Crystal	Symmetry	Functional	Resistivity times mean free path along worst axis [×10⁻¹⁶ Ω m²]
Y₂Zr₄Ga₃N₃	C2/c, #15	r²SCAN	71.9
Rb₂TaPd₃S₆	Fmmm, #69	r²SCAN	232